Computed values

| Crystal | Symmetry | Case | Method | Mean outward shift of the defect site's first shell of neighbours [Å] | Largest shift of a host atom [Å] |
|---|---|---|---|---|---|
| CuHfPd2 | P4/mmm | neutral copper vacancy (V_Cu), 32-atom cell | r2SCAN | 0.002 | 0.068 |
| Cd2O6SbY | R3 | neutral yttrium vacancy (V_Y), 40-atom cell | r2SCAN | 0.105 | 0.656 |
| Cr2GaS8Ti2 | Imm2 | neutral gallium-on-chromium antisite defect (Ga_Cr), 26-atom cell | r2SCAN | 0.042 | 0.093 |
| AuNa2Sn3 | P6_3/mmc | neutral sodium vacancy (V_Na) (16-fold site), 24-atom cell | r2SCAN | -0.008 | 0.136 |